Simulation summary

Formula & Case & Theory & Remark & Result \\
\hline
argutite (germanium dioxide) & In dopant on a Ge site, charge -1 & HSE06 (partly with r2SCAN force constants) + T-matrix & not checked against measurements; the defect's scattering is probably a little low; a weak resonance can come from the cell's size & phonon frequency at the scattering resonance 3.3 THz \\
NH3 adsorbed on Ir(111) precovered with 13.6 F per nm² & 1.03 nm² cell & rev-vdW-DF2 & - & smallest bond length between N of the adsorbate and Ir of the surface 2.09 angstrom; N–H bond distance in the adsorbate 1.03 angstrom \\
reaction NCl3(g) + e⁻ → NCl2(g) + Cl⁻(g) & - & CCSD(T)//ωB97X-D3(BJ) & not checked against measurements & thermochemical reaction threshold ΔE(0 K) -2.07 eV \\
gas-phase reaction [Zn(SH)2]2 → 2 Zn(SH)2 & - & CCSD(T)//PBE0-D3(BJ) & not checked against measurements & ΔH_diss(298 K) 103.0 kJ/mol \\
bond scission of adsorbed SiClCH3 that gives CH3* and SiCl* on the Si-terminated (111) surface of CoSi2 & - & rev-vdW-DF2 & not checked against measurements & ΔE of reaction with adsorbates at infinite separation 0.16 eV \\
reaction [ZnF2(H2O)4] + F⁻ ⇌ [ZnF3(H2O)2]⁻ + 2 H2O in aqueous solution & - & PBE0-D3(BJ)/SMD//B3LYP-D4 with 12 explicit outer waters & the same calculation in ωB97M-V/SMD missed its lab check; the method's mean absolute error on like measurements is 2.2 log units & log10 of the association constant at 25 °C 0.0 \\
H2O adsorbed on Si-terminated IrSi(011) (axes b < a < c) & - & detailed balance with unit sticking on rev-vdW-DF2 & this method missed its lab check on binding energies & log10(kd/s⁻¹) for desorption at 200 °C 8.5; log10(kd/s⁻¹) for desorption at 300 °C 9.6; log10(kd/s⁻¹) for desorption at 400 °C 10.4 \\
gaseous AlFI & name: fluoroiodoaluminium & binary-encounter-Bethe (BEB) theory on Hartree-Fock orbitals with an ωB97M-V threshold & not checked against measurements & total electron ionization (EI) cross-section maximum 8.84 Å²; energy of the electron-impact ionisation cross-section maximum 60 eV \\
aluminum (Al) & substitutional vanadium atom & RPBE & - & local moment of the impurity atom 0.9 μB; change in total magnetic moment due to the defect 1.0 μB \\
P at the Σ5 (210)[001] symmetric tilt grain boundary in bcc Mo & 1.13 solute atoms per nm² & RPBE & the same calculation in r2SCAN missed its lab check & lowest segregation energy E_seg,min with respect to the most stable solute site in bulk Mo (negative if bound) -2.33 eV \\
gas-phase reaction BBr3(SMe2) → BBr3 + Me2S & - & PBE0-D3(BJ) & - & length of the B-S bond to the dissociating ligand before dissociation 1.964 angstrom; Wiberg-Mayer bond order to the leaving group (total) 0.81; k_rel (relaxed force constant) of the bond undergoing dissociation 138 N/m; Bader charge of the leaving ligand in the reactant 0.16 e; vertical electronic dissociation energy (unrelaxed fragments) 189 kJ/mol \\
O-deficient orthorhombic Pca2_1 ZrO2 with uncompensated vacancies on 3.12% of the O sites & stress-free, Zr32O62 cell & DFT-HSE06 & not checked against measurements & computed bandgap (counting any defect levels) 2.20 eV \\